Calculated properties

monoclinic K$_{2}$Co(CO$_{3}$)$_{2}$·4H$_{2}$O (P2$_{1}$/c, monoclinic) by r2SCAN+U+rVV10 => volume magnetization μ$_{0M}$ 0.15 T